Computed values

crystal & space group & system & functional & remark & ¹⁷⁷Hf Fermi contact hyperfine interaction [MHz] & axial part (A∥ − A_iso)/2 of the ¹⁷⁷Hf hyperfine tensor [MHz] \\
\hline
HfO2 & Pca21, No. 29 & Sr_Hf-Sr_Hf complex, charge -1, spin 1/2, about C1 symmetry, nucleus: Hf with 7 O at 2.04 to 2.22 Å, 2.1 Å from the atom with the most spin & HSE06 & the electron may be partly the host's own; the isotropic part lacks core polarization & -24.6 & 1.03 \\